Calculated properties

r²SCAN predicts that Ca5Ag12Zn2 (space group C2/m) has a formation energy per atom of -0.2 eV atom⁻¹.

r2SCAN+rVV10 gives BaSm$_2$Te$_4$ (space group Pnma) an elastic constant C$_{11}$ of 58.8 GPa, an elastic constant C$_{12}$ of 25.5 GPa, an elastic constant C$_{13}$ of 26.6 GPa, an elastic constant C$_{22}$ of 73.6 GPa, an elastic constant C$_{23}$ of 32.8 GPa and an elastic constant C$_{33}$ of 73.8 GPa.

r²SCAN gives Rb$_2$BeF$_4$ (space group Pnma) an elastic constant C$_{11}$ of 56.7 GPa, an elastic constant C$_{12}$ of 23.0 GPa, an elastic constant C$_{13}$ of 23.8 GPa, an elastic constant C$_{22}$ of 53.2 GPa, an elastic constant C$_{23}$ of 18.8 GPa and an elastic constant C$_{33}$ of 51.8 GPa.

r2SCAN+U gives K3UCl6 (space group P21/c) a formation energy per atom of -2.3 eV atom⁻¹.

r²SCAN gives delta-MoN (space group P63mc) an average Bader volume per Mo atom of 10.8 Å^3 and an average Bader volume per N atom of 9.3 Å^3.

r2SCAN+rVV10 predicts that La$_2$Te$_3$ (space group I$\bar{4}$2d) has a mean Bader charge on lanthanum atoms of 1.70 e and a mean Bader charge on tellurium atoms of -1.14 e.

r²SCAN gives Na10SrSn12 (space group I-43m) a CBM effective mass of 0.50 m₀.

r2SCAN+rVV10 gives C2H12N2O7P2 (space group P-1) a formation energy relative to the convex hull of 47 meV/atom, a cohesive energy (E$_{coh}$) of 4.28 eV atom⁻¹ and a crystal density of 1.84 g/cc.

r²SCAN predicts that La$_2$ScZrO (space group P4/mmm) has a fractional change in magnetic moment per fractional change in volume of 2.68 and a B of 63.1 GPa.

r2SCAN+rVV10 predicts that Tb2CBrCl (space group P3m1) has an E(VB) − E(VB−1) of 0.00 eV.

r2SCAN with spin–orbit coupling gives CsLiSnCl$_6$ (space group P312) a valence-band spin splitting of 5 meV and a spin-orbit-induced spin splitting in the conduction band of 0.00 meV.

r²SCAN predicts that ThRh2Ga (space group P63/mmc) has a volume-specific absorption cross-section σ$_{abs}$/V of a small sphere in H₂O (400–700 nm) of 16 μm²/μm³ and a volume-specific absorption cross-section σ$_{abs}$/V of a small sphere in H₂O (700–1350 nm) of 5.6 μm²/μm³.